DFT results

formula  symmetry  system  theory  remark  result
bare Si(100) p(2×2) surface with tilted dimers  -  surface Si atom (bonded to 3 Si, and to Zr of the adsorbate; 0.2 Å below the adsorbate-free surface's top heavy atom; one of 2 alike) beside reacted ZrCl4 (split into Cl2Zr (on Si) and 2 × Cl (on Si)), adsorbed at a surface density of 0.85 × 10¹⁴ per cm²  r²SCAN on r²SCAN+rVV10 geometries  other products may be lower  Bader effective charge of silicon in the ground state -0.28 e; Si Bader charge (core-hole state, incl. hole charge) -1.29 e; peak-to-peak variation of the initial-state silicon 2p3/2 shift among like atoms 0.09 eV
amorphous Si3N4 surface with 4.3 NH2 and 4.3 NH groups per nm²  -  Si atom (bonded to 2 H and 2 Cl, and to N of the surface) of intact adsorbed SiH2Cl2, adsorbed at a surface density of 0.86 × 10¹⁴ per cm²  r²SCAN on r²SCAN+rVV10 geometries  one small patch, and a learned potential made the glass; the surface is metastable, as it has a lower form  Bader effective charge of silicon in the ground state 2.76 e; Si Bader charge (core-hole state, incl. hole charge) 2.01 e; number of electrons gained by the adsorbate on core-hole formation from Bader analysis, which overestimates the charge transfer 0.30
CoSi2(111) without adsorbates, its outer trilayer consisting of one Co plane between two Si planes  -  surface Si atom (bonded to 3 Co and 2 Si, and to C of the adsorbate; level with the adsorbate-free surface's top heavy atom) beside intact adsorbed CF2, adsorbed at a surface density of 0.91 × 10¹⁴ per cm²  r²SCAN on r²SCAN+rVV10 geometries  at best metastable, as a reacted form is lower  Bader effective charge of silicon in the ground state 0.98 e; Si Bader charge (core-hole state, incl. hole charge) 0.01 e
clean (010)-oriented NiSi surface (Pnma convention, b shorter than a and c)  -  surface Si atom (bonded to H, 4 Ni and Si; 0.2 Å above the adsorbate-free surface's top heavy atom) beside reacted MeSH (split into CH3S (on Si) and H (on Si)), adsorbed at a surface density of 0.89 × 10¹⁴ per cm²  r²SCAN on r²SCAN+rVV10 geometries  the thin slab distorts; the surface is metastable, as it has a lower form; other products may be lower  Bader effective charge of silicon in the ground state 0.96 e; Si Bader charge (core-hole state, incl. hole charge) 0.03 e
dried amorphous SiO2 surface with strained, exposed Si and a free OH density of 1.4 nm⁻²  -  surface Si atom (bonded to H and 3 O; 1.5 Å below the adsorbate-free surface's top heavy atom) beside reacted SiH4 (split into SiH3 (on O) and H (on Si)), adsorbed at a surface density of 0.69 × 10¹⁴ per cm²  r²SCAN on r²SCAN+rVV10 geometries  one small patch, and a learned potential made the glass; the surface is metastable, as it has a lower form; other products may be lower  Bader effective charge of silicon in the ground state 3.10 e; Si Bader charge (core-hole state, incl. hole charge) 3.03 e
Al3 Ti1  I4/mmm  silicon diffusion via vacancies, substituting for Al, as a complex with a vacant Al site  DFT (r2SCAN)  -  Q_B(Si, TS) from Bader charge analysis -1.71 e; m_Si at the TS 0.0 μB; transition-state relaxation volume -5.2 Å³; shortest Si–Al separation in the transition-state geometry 2.65 angstrom; shortest Si–Ti separation in the transition-state geometry 2.79 angstrom
bare Ir(111)  -  Si atom (in SiH; bonded to H, and to 3 Ir of the surface) of reacted SiH2I2 (split into SiH (on Ir), H (on Ir) and 2 × I (on Ir)), coverage 0.98 per nm²  r²SCAN on r²SCAN+rVV10 geometries  other products may be lower  Bader effective charge of silicon in the ground state 1.93 e; Si Bader charge (core-hole state, incl. hole charge) 0.56 e; number of electrons gained by the adsorbate on core-hole formation from Bader analysis, which overestimates the charge transfer 2.06
4H-SiC  -  carbon-site nitrogen (N_C), 4H structure, charge state +1, at the carbon site coordinated by 4 silicon atoms at 1.88 to 1.90 Å  DFT (r2SCAN)  -  q_Bader(Si) averaged over 4 atoms 1.9 Å from the defect center 2.77 e; q_Bader(C) averaged over 11 atoms 3.1 Å from the defect center -2.73 e